Calculated properties

HSE06 hybrid DFT gives a single F adatom on a free-standing MoS2 (2H) monolayer at 2% biaxial compression (remark: not checked against measurements) a binding energy of the free neutral atom to the sheet (positive if bound) of 1.00 eV.

r2SCAN+rVV10 gives freestanding 2H-WSe2 (monolayer, 4% biaxial tensile strain) with one adsorbed W atom (remark: the adatom has sunk in, nearly as a split interstitial; the same atoms are lower as another defect; not checked against measurements) a binding energy of the free neutral atom to the sheet (positive if bound) of 2.96 eV.

r2SCAN+rVV10 predicts that F_ad on the S-terminated surface of free-standing monolayer WSSe (Janus 2H) (remark: not checked against measurements) has a binding energy of the free neutral atom to the sheet (positive if bound) of 1.38 eV.

rev-vdW-DF2 predicts that an adatom of K on free-standing monolayer 1T-SnSe2 (remark: depends on the cell's size; not checked against measurements) has a binding energy of the free neutral atom to the sheet (positive if bound) of 2.90 eV.

HSE06 hybrid DFT predicts that single Li adatom on a freestanding 1T-HfS2 monolayer (remark: depends on the cell's size; not checked against measurements) has a binding energy of the free neutral atom to the sheet (positive if bound) of 2.59 eV.